We ran r²SCAN+rVV10 on zinc blende Al0.75Sc0.25N doped with 12.5% Lu on the cation sites (no applied stress, one SQS realization with cell contents Al30Sc12Lu6N48) (remark: not checked against measurements) and found that its total energy difference with respect to the wurtzite phase is 123.5 meV per formula unit.